Computed values

When Pt2ZrSe4 in No. 88 is calculated with r2SCAN+rVV10, the volume is 21 Å^3/atom.
When Li2Cu6Ti3GeO12 in No. 2 is calculated with r2SCAN+U, the K_0 is 128 GPa.